When a nanosheet of gallium selenide is calculated with r²SCAN+rVV10, the CBM depth below vacuum is 3.53 eV.